C1 Ga1 Ta1 Ti1 in P-3m1 (+3% biaxial (0001) strain at constant perpendicular cell length) was studied in PBEsol, where its lowest optical phonon at the zone centre (negative if imaginary) equals 72.33 cm⁻¹.